DFT results

DFT-HSE06 predicts that Y substituting for Sc (site 1 of 2) in Sc2GaAl3N6 (P4mm) (1 in 8) has a computed largest eigenvalue gap in the neighborhood of the Fermi level of 1.874 eV and a computed energy separation between the highest filled and lowest empty states of 1.874 eV.
DFT-r2SCAN gives a Nb2Au(100) slab (P4/nmm) (10.1 Å thin film) a D(E) averaged from about 0.2 eV below to about 0.2 eV above E_F of 0.889 states/eV per atom.
r²SCAN+D3(BJ)-ATM predicts that a neutral O vacancy (site 2 of 3) in HfTiSi2O8 (C222) (48-atom host supercell, chemical potentials taken from the elemental phases) (remark: doubtful: the cell isn't fully relaxed) has a formation energy E_f of 6.06 eV.
BEEF-vdW predicts that a neutral Sb vacancy in CsKAgSb (P21/m) (32-atom cell) has a computed largest eigenvalue gap in the neighborhood of the Fermi level of 0.735 eV and a computed energy separation between the highest filled and lowest empty states of 0.000 eV.